## Al4Fe5Si (space group P4/mmm, #123), neutral Si vacancy (VSi), 40-atom host supercell, chemical potentials taken from the elemental phases
PET-OMat-S (machine-learned potential) results
defect formation energy: 3.17 eV

## portlandite (CaH2O2), neutral O self-interstitial (O_i), 45-atom host supercell, chemical potentials taken from the elemental phases
r²SCAN+D3(BJ) results
defect formation energy: 1.13 eV

## Hf3GeO8 (space group P2/m), neutral H interstitial, 24-atom cell, from the pure elements
HSE06 results
remark: doubtful: it includes the strain energy of another functional's geometry
defect formation energy: 1.65 eV

## InY3O (space group P6_3/mmc, #194), neutral In vacancy (VIn), 30-atom host supercell, chemical potentials taken from the elemental phases
SevenNet-0 (machine-learned potential) results
defect formation energy: 2.38 eV